## S_O near the amorphous HfO2/MoS2 monolayer heterointerface, 1.2 Å into the amorphous HfO2 from interface 1, at a site bonded to 3 Hf, Fermi level at the VBM of monolayer MoS2, against orthorhombic S8 and O2 molecules
HSE06+D3(BJ) results
remark: one site in one model; includes a wider rearrangement of the stack; not checked against measurements
defect formation energy E_f for q = +5: -2.58 eV
defect formation energy E_f for q = +2: 0.18 eV
defect formation energy E_f for q = +1: 1.75 eV

## cyclo[C(CH3)(SiI)CHCHCHCH] on Sc/Si-terminated (010)-oriented ScSi (axes chosen so that c < a < b)
RPBE//rev-vdW-DF2 results
remark: the same calculation in rev-vdW-DF2 missed its lab check; some starts fell apart, so it may be short-lived
formation energy ΔE_f with respect to gaseous CH4, SiH4, HI and H2: 7.60 eV

## Cu(P(CH3)3) adsorbed on Al/Cu-terminated θ-CuAl2(101)
rev-vdW-DF2 results
remark: this method missed its lab check
ΔE_f [Cu(s), CH4(g), PH3(g), H2(g) reference]: -0.16 eV

## SiH3SiH2 adsorbed on Si-terminated IrSi(011) (axes b < a < c) precovered with 7.6 Si per nm², 1.57 nm² cell
rev-vdW-DF2 results
remark: this method missed its lab check on clean surfaces
formation energy referenced to gas-phase SiH4 and H2: -0.86 eV

## Al(C2H5)(hfac) adsorbed on Al/Cu-terminated η2-CuAl(001) (axes b < c < a), hfac: hexafluoroacetylacetonate
optB88-vdW//rev-vdW-DF2 results
remark: the same calculation in rev-vdW-DF2 missed its lab check
reaction energy of formation from solid aluminum and the gases CH4, H2O, HF and H2: 5.79 eV

## interstitial H close to the interface of HfO2 on the Ga-terminated (001) surface of GaAs, 5.4 Å into the GaAs from interface 2, the lower cation-terminated (001) face of GaAs against HfO2, bonded to 1 As + 1 Ga at charge +1, bonded to 1 Ga at charge -1, Fermi level at the VBM of GaAs, against H2 molecules
HISS results
remark: one site in one model; not checked against measurements
defect formation energy E_f for q = +1: 0.59 eV
defect formation energy E_f for q = 0: 1.99 eV

## CHCHNH2 adsorbed on the Co/Si-terminated CoSi2(110) surface
optB88-vdW//rev-vdW-DF2 results
remark: the same calculation in rev-vdW-DF2 missed its lab check
formation energy (gas-phase references: CH4, NH3, H2): 1.63 eV

## O vacancy near the interface of HfO2/SiO2 on the Si(110) substrate, 0.1 Å into the amorphous HfO2 from interface 2, the first interface of SiO2 with HfO2, at a site bonded to 2 Hf + 1 Si, Fermi level at the VBM of Si, against O2 molecules
HISS results
remark: one site in one model; not checked against measurements
defect formation energy E_f for q = +1: 5.60 eV
defect formation energy E_f for q = 0: 6.69 eV

## H(ads) on Mo(321) with an existing C6H6 coverage of 1.8 nm⁻², 1.67 nm² of surface per periodic cell
optB88-vdW//rev-vdW-DF2 results
remark: the same calculation in rev-vdW-DF2 missed its lab check on clean surfaces
ΔE_f (vs. H2(g)): -0.74 eV

## O(ads) on Rh(211) with an existing CH2CHCH2 coverage of 2.8 nm⁻², 1.07 nm² of surface per periodic cell
r2SCAN+rVV10//rev-vdW-DF2 results
remark: the same calculation in rev-vdW-DF2 missed its lab check on clean surfaces; the layer rearranges into a higher form than its reference, and a lower one may exist; the slab's lower magnetic state isn't used
formation energy referenced to gas-phase H2O and H2: 0.44 eV
shift in adsorption energy vs. the clean surface (positive if weaker): 0.33 eV

## SiFI2 adsorbed on Si-terminated Mo5Si3(110)
rev-vdW-DF2 results
remark: this method missed its lab check
formation energy ΔE_f with respect to gaseous HF, SiH4, HI and H2: -4.09 eV

## CCHCHCC adsorbed on the Al/Ru-terminated RuAl(110) surface
rev-vdW-DF2 results
remark: this method missed its lab check
formation energy referenced to gas-phase CH4 and H2: 5.60 eV